First-principles data

| Formula | Space group | Case | Method | Remark | Result |
|---|---|---|---|---|---|
| Al2 Cu1 Mo1 | P4/mmm | - | r²SCAN | - | near-Fermi-level density of states (DOS, window half-width ≈ 0.2 eV) 0.501 states/eV per atom; direction-averaged Drude plasma frequency 6.366 eV; ħω_p,ab 6.247 eV; c-axis unscreened plasma energy 6.596 eV; direction-averaged ρλ 8.426 10⁻¹⁶ Ω m²; product of resistivity and electron mean free path in the ab plane 8.524 10⁻¹⁶ Ω m² |
| ordered Mg0.2Zn0.8Te | I-4m2 | - | PBEsol+U | - | mh* (harmonic average over directions) 0.262 m0 |
| Au1 Ga1 Te2 | I-42d | - | optB88-vdW | without LO-TO splitting | highest Γ-point phonon frequency 184 cm^-1 |
| W2MoGeC4 | P3m1 | - | HSE12s+SOC | - | near-Fermi-level density of states (DOS, window half-width ≈ 0.2 eV) 0.364 states/eV per atom |
| ordered Fe4CoSn0.5Si0.5 | I4/mmm | - | PBEsol+DMFT | - | largest long-lived d-shell local moment in the paramagnetic state 2.424 μB; largest instantaneous d-shell moment m_inst 2.691 μB |
| Mg4CdZnO6 | P-3m1 | - | AM05 | - | mh* (harmonic average over directions) 1.167 m0 |
| LaPdMnGe2 | I-4m2 | -1% biaxial strain in the (110) plane | GGA-PBEsol | - | atomic volume 18.5 A^3/atom |
| Ti3Ir2Ga3 | P-62m | - | HSE | - | computed bandgap 0.00 eV |